Simulation summary

MgHg2ZnTe4 (Pmm2, No. 25) by DFT-HSE06 → enthalpy of formation -0.54 eV per atom
antimony pentaselenide (Sb2Se5) (Fdd2, No. 43) by MS0 (remark: doubtful: it includes the strain energy of another functional's geometry) → enthalpy of formation -0.07 eV per atom
Ni2AlSi2 (P-3m1, No. 164) by DFT-r2SCAN → enthalpy of formation -0.42 eV per atom
CaSn3PbS5 (Imm2, No. 44) by r2SCAN+rVV10 → enthalpy of formation -0.94 eV per atom
Sr4BiAs (Cmcm, No. 63) by DFT (LDA) → enthalpy of formation -0.86 eV per atom
RbLi5O6 (Imm2, No. 44) by DFT-PBEsol → enthalpy of formation -1.29 eV per atom
AgInGa4TeS3Se4 (Cm) by DFT-HSE06 → enthalpy of formation -0.63 eV per atom
InGa3P2As2 (Amm2, No. 38) by DFT-HSE06 → enthalpy of formation -0.42 eV per atom
Mg4TiSiO8 (F-43m, No. 216) by DFT-PBEsol → enthalpy of formation -2.93 eV per atom
SnSi3 (Pmn21) by PET-OMat-S (machine-learned potential) → enthalpy of formation 0.11 eV per atom
LiBaAs (P-6m2, No. 187) by DFT-r2SCAN → enthalpy of formation -1.15 eV per atom
BeMg2O3 (Imm2) by DFT-HSE06 → enthalpy of formation -2.64 eV per atom
NbWHfC3 (P3m1, No. 156) by DFT-HSE06 → enthalpy of formation 0.03 eV per atom
Pt6ZnGa (Cmmm, No. 65) by DFT-r2SCAN → enthalpy of formation -0.32 eV per atom
Zr2Pt2S2Te5Se (Cm, No. 8) by BEEF-vdW → enthalpy of formation -0.64 eV per atom
Ba3Si5 (P-62m, No. 189) by DFT-PBEsol → enthalpy of formation -0.43 eV per atom